DFT results

* TaNb3C4 (P21/m, #11), at 3 GPa: WC average DOS within approximately ±0.4 eV of the Fermi level 0.348 states/eV per atom
* Cr3WB4 (Pc, #7): r2SCAN+rVV10 average DOS within approximately ±0.4 eV of the Fermi level 0.534 states/eV per atom